Simulation summary

r2SCAN+rVV10 predicts that an Al atom (in C4H10AlO; bonded to O and C, and to Ge of the surface) of the adsorbed product of the step Ge-H* + AlMe2(OiPr) → Ge-AlMe(OiPr)* + CH4 on H/Ge(100)-(2×1) (1 ML, one H per dimer atom) (0.78 nm⁻² coverage) (remark: the product may have lower forms) has a bond length d(Al-O) of 1.69 Å, a bond length d(Al-C) of 1.94 Å, an Al–Ge bond length to the surface of 2.46 Å and a Δz above the uppermost heavy atom of the adsorbate-free surface of 2.3 Å.